{"compound": "adsorbate-free Ir (111) facet", "system": "surface Ir atom (bonded to 9 Ir, and to Cl of the adsorbate; level with the adsorbate-free surface's top heavy atom; one of 2 alike) beside intact adsorbed BCl3, 0.98 nm⁻² coverage", "method": "RPBE ΔSCF on r²SCAN+rVV10 geometries", "remark": "its lab check passed, but had no case like this; at best metastable, as a reacted form is lower", "core-level Ir 4f7/2 binding energy (from the Fermi level, calibrated to one measured line) [eV]": 60.59, "core-level Ir 4f7/2 binding-energy shift (relative to the substrate's own line) [eV]": -0.22}